MFM capacitor at V = 0 (film: Pca21 HfO2 (111), both electrodes: Ru (0001)), 6 cation planes thick, hcp Ru strained to fit the film, abrupt single-domain model, polarization counted from cubic fluorite, with 1 O added for each outermost cation at its top interface / PBEsol on r²SCAN+rVV10 geometries (remark: not checked against measurements; such voltages were far off in lab checks, mostly with the wrong sign) / built-in potential at zero displacement field (top minus bottom electron barrier) 0.62 V
MFM capacitor at V = 0 (film: Pca21 HfO2 (001), both electrodes: W (110)), 8 cation planes thick, bcc W strained to fit the film, abrupt single-domain model, polarization counted from cubic fluorite, with 1/2 O added and 1/2 H added for each outermost cation at its top interface / LDA on r²SCAN+rVV10 geometries (remark: not checked against measurements; such voltages were far off in lab checks, mostly with the wrong sign) / built-in potential at zero displacement field (top minus bottom electron barrier) -0.01 V
shorted capacitor of polar (Pca21) Hf0.5Zr0.5O2 (001) on Ti-ended TiN(111) and under Ta(110), 8 cation planes thick, ordered alloy, rock-salt TiN and bcc Ta strained to fit the film, abrupt single-domain model, polarization counted from cubic fluorite / LDA on r²SCAN+rVV10 geometries (remark: not checked against measurements; such voltages were far off in lab checks, mostly with the wrong sign) / built-in potential at zero displacement field (top minus bottom electron barrier) 0.58 V
a shorted capacitor of polar (Pca21) Hf0.5Zr0.5O2 (111) between Pt(111) electrodes, 6 cation planes thick, ordered alloy, fcc Pt strained to fit the film, abrupt single-domain model, polarization counted from cubic fluorite, with 1/2 O added for each outermost cation at its top interface / TASK on r²SCAN+rVV10 geometries (remark: not checked against measurements; an electrode reconstructed; such voltages were far off in lab checks, mostly with the wrong sign) / built-in potential at zero displacement field (top minus bottom electron barrier) 0.93 V
shorted wurtzite-Al0.67Sc0.33N (0001) capacitor with Mo(110) as the lower and W(110) as the upper electrode, 8 cation planes thick, ordered alloy with zigzag chains of the rarer cation, bcc Mo and bcc W strained to fit the film, abrupt single-domain model / PBEsol on r²SCAN+rVV10 geometries (remark: not checked against measurements; such voltages were far off in lab checks, mostly with the wrong sign) / built-in potential at zero displacement field (top minus bottom electron barrier) -0.02 V
short-circuited RuO2(100)/Hf0.5Zr0.5O2(001)/RuO2(100) capacitor with a polar Pca2_1 film and O-terminated electrodes, 8 cation planes thick, ordered alloy, rutile RuO2 strained to fit the film, abrupt single-domain model, polarization counted from cubic fluorite, with 1/2 H added for each outermost cation at its top interface / PBEsol on r²SCAN+rVV10 geometries (remark: not checked against measurements; an electrode reconstructed; sensitive to spin; such voltages were far off in lab checks, mostly with the wrong sign) / built-in potential at zero displacement field (top minus bottom electron barrier) -0.17 V
a shorted capacitor of polar (Pca21) ZrO2 (001) between W(110) electrodes, 8 cation planes thick, bcc W strained to fit the film, abrupt single-domain model, polarization counted from cubic fluorite, with 1/2 F added for each outermost cation at its top interface / r²SCAN+rVV10 (remark: not checked against measurements; such voltages were far off in lab checks, mostly with the wrong sign) / built-in potential at zero displacement field (top minus bottom electron barrier) -0.20 V
polar o-phase (Pca21) Hf0.5Zr0.5O2 (111) layer between two grounded Ir (111) contacts, 6 cation planes thick, ordered alloy, fcc Ir strained to fit the film, abrupt single-domain model, polarization counted from cubic fluorite, with 1 O removed for each outermost cation at its top interface / r²SCAN+rVV10 (remark: not checked against measurements; such voltages were far off in lab checks, mostly with the wrong sign) / built-in potential at zero displacement field (top minus bottom electron barrier) -0.62 V
short-circuited TiN(111)/Hf0.5Zr0.5O2(001)/TiN(111) capacitor with a polar Pca2_1 film and Ti-terminated electrodes, 8 cation planes thick, ordered alloy, rock-salt TiN strained to fit the film, abrupt single-domain model, polarization counted from cubic fluorite, with Ru in place of the metal of the electrode's first plane at its top interface / LDA on r²SCAN+rVV10 geometries (remark: not checked against measurements; such voltages were far off in lab checks, mostly with the wrong sign) / built-in potential at zero displacement field (top minus bottom electron barrier) 1.06 V
MFM capacitor at V = 0 (film: Pca21 Hf0.5Zr0.5O2 (001), both electrodes: W (110)), 8 cation planes thick, ordered alloy, bcc W strained to fit the film, abrupt single-domain model, polarization counted from cubic fluorite, with 1 O added for each outermost cation at its top interface / RPBE on r²SCAN+rVV10 geometries (remark: not checked against measurements; such voltages were far off in lab checks, mostly with the wrong sign) / built-in potential at zero displacement field (top minus bottom electron barrier) -0.05 V
short-circuited RuAl(110)/Hf0.5Zr0.5O2(001)/RuAl(110) capacitor with a ferroelectric Pca2_1 film, 8 cation planes thick, ordered alloy, CsCl-type RuAl strained to fit the film, abrupt single-domain model, polarization counted from cubic fluorite, with 1 O added for each outermost cation at its top interface / PBEsol on r²SCAN+rVV10 geometries (remark: not checked against measurements; an electrode reconstructed; such voltages were far off in lab checks, mostly with the wrong sign) / built-in potential at zero displacement field (top minus bottom electron barrier) -0.06 V
tetragonal P4mm BaTiO3(001) ferroelectric capacitor with Pt(001) electrodes under short-circuit boundary conditions, 17 cation layers with BaO termination, fcc Pt coherently strained to the film in-plane, ideal abrupt interfaces, single domain, full Sr substitution of the outermost cation plane at the top interface / LDA on r²SCAN+rVV10 geometries (remark: not checked against measurements; such voltages were far off in lab checks, mostly with the wrong sign) / built-in potential at zero displacement field (top minus bottom electron barrier) -0.17 V
MFM capacitor at V = 0 (film: Pca21 Hf0.5Zr0.5O2 (001), both electrodes: Mo (110)), 8 cation planes thick, ordered alloy, bcc Mo strained to fit the film, abrupt single-domain model, polarization counted from cubic fluorite, with Zn in place of all the outermost cations and 1 O removed for each outermost cation at its top interface / RPBE on r²SCAN+rVV10 geometries (remark: not checked against measurements; such voltages were far off in lab checks, mostly with the wrong sign) / built-in potential at zero displacement field (top minus bottom electron barrier) 0.58 V
tetragonal P4mm PbZr0.5Ti0.5O3(001) ferroelectric capacitor with Au(001) electrodes under short-circuit boundary conditions, 16 cation planes thick, ending in (Zr,Ti)O2 below and PbO above, ordered alloy, fcc Au strained to fit the film, abrupt single-domain model / r²SCAN+rVV10 (remark: not checked against measurements; sensitive to the k-mesh; such voltages were far off in lab checks, mostly with the wrong sign) / built-in potential at zero displacement field (top minus bottom electron barrier) 0.32 V
Pt(111)/w-AlN(0001)/Pt(111) capacitor in short circuit, 8 cation planes thick, fcc Pt strained to fit the film, abrupt single-domain model, with 1 N added for each outermost cation at its top interface / TASK on r²SCAN+rVV10 geometries (remark: not checked against measurements; an electrode reconstructed; such voltages were far off in lab checks, mostly with the wrong sign) / built-in potential at zero displacement field (top minus bottom electron barrier) -0.35 V
MFM capacitor at V = 0 (film: Pca21 ZrO2 (111), both electrodes: Ru (0001)), 6 cation planes thick, hcp Ru strained to fit the film, abrupt single-domain model, polarization counted from cubic fluorite, with 1/2 O removed for each outermost cation at its top interface / RPBE on r²SCAN+rVV10 geometries (remark: not checked against measurements; such voltages were far off in lab checks, mostly with the wrong sign) / built-in potential at zero displacement field (top minus bottom electron barrier) -0.22 V